First-principles data

Compound & Symmetry & Theory & Electron effective mass [m_e] \\
\hline
Ti2Pt2GeSi & R3m & DFT (r2SCAN) & 0.57 \\